Computed values

near-interface O interstitial in the m-ZrO2(001)/a-SiO2 stack, 2.4 Å into the monoclinic ZrO2 from interface 1, bonded to 1 O at charge +2, bonded to 1 Si + 1 Zr at charge -2 | hybrid DFT (HSE06) (remark: one site in one model; includes a wider rearrangement of the stack; the defect moves or rebonds away from this site; not converged with the cell's size; its depth differs with its charge; this method missed its lab check) | ε(+2/0) − E_VBM (monoclinic ZrO2) 2.21 eV | (+2/0) charge transition level below the CBM of monoclinic ZrO2 3.00 eV | (+2/0) charge transition level above the a-SiO2 VBM 2.75 eV | separation between the amorphous SiO2 conduction-band edge and the +2/0 trap level, EC − Et 4.72 eV